DFT results

Within r²SCAN+rVV10, non-crystalline Sb22Te65Se13 (at.%) is found to have a formation energy E_f of 0.025 eV atom⁻¹.